ThCr2Si2-type LaCo2Si2 was studied in DFT-PBEsol, where its ρλ along the c-axis equals 8.997 10⁻¹⁶ Ω m².